Simulation summary

amorphous SiO2 with 4.1 OH per nm², reaction Ru(tmm)(CO)3 → Ru(tmm)(CO)2* + CO (Ru(tmm)(CO)3 = tricarbonyl(trimethylenemethane)ruthenium) at a full inhibitor layer of CF3COOH (bound by CF3COOH + OH* → C2O2F3* + H2O; 3.4 per nm²), 1.45 nm² cell
functional: r²SCAN+rVV10
remark: an unconfirmed saddle; one patch of a glass that a learned potential made; the slab has a lower form
Bader charge of the reacting O atom at the transition state: -1.67 e
Bader charge of the reacting Ru atom at the transition state: 0.81 e
Bader charge of the reacting C atom at the transition state: 1.17 e

OH-terminated amorphous HfO2 (6.7 OH nm⁻²), reaction O-H* + HfCp2Me2 → O-Hf(C5H5)2Me* + CH4 (HfCp2Me2 = bis(cyclopentadienyl)dimethylhafnium) at a full inhibitor layer of butanethiol (bound by BuSH + OH* → C4H9S* + H2O; 3.3 per nm²), less one molecule per cell,, 1.19 nm² of surface per supercell
functional: r²SCAN+rVV10
remark: one patch of a glass that a learned potential made
Bader charge of the reacting O atom at the transition state: -1.30 e
Bader charge of the reacting H atom at the transition state: 0.52 e
Bader charge of the reacting Hf atom at the transition state: 2.24 e
Bader charge of the reacting C atom at the transition state: -0.42 e

OH-terminated amorphous Al2O3 (7.2 OH nm⁻²), reaction O-H* + MoCl5 → O-MoCl4* + HCl at a full inhibitor layer of butylsilane (bound by SiH3(nBu) + H* → SiC4H11* + H2; 2.7 per nm²), less one molecule per cell,, 1.11 nm² of surface per supercell
functional: r²SCAN+rVV10
remark: one patch of a glass that a learned potential made; the slab has a lower form
Bader charge of the reacting O atom at the transition state: -1.26 e
Bader charge of the reacting H atom at the transition state: 0.51 e
Bader charge of the reacting Mo atom at the transition state: 2.21 e
Bader charge of the reacting Cl atom at the transition state: -0.50 e